First-principles data

According to PET-OMat-S (machine-learned potential), monoclinic SnGeSi in Cm, No. 8 (ε<sub>biax</sub> = +2.4% in the (100) plane) has a volume of 27.3 Å³/atom.
According to r2SCAN meta-GGA, hexagonal TaNb<sub>2</sub>N<sub>3</sub> in P-6m2, No. 187 (ε<sub>biax</sub> = +3% in the (0001) plane) has a volume of 11.4 Å³/atom.
According to MACE-MPA-0 (machine-learned potential), Na2TaNbO6 in R-3 has a volume of 12.3 Å³/atom.
At the DFT (PBE) level, cubic Be<sub>15</sub>V<sub>6</sub>Mn<sub>8</sub> in Fm-3m, No. 225 shows a volume of 10.0 Å³/atom.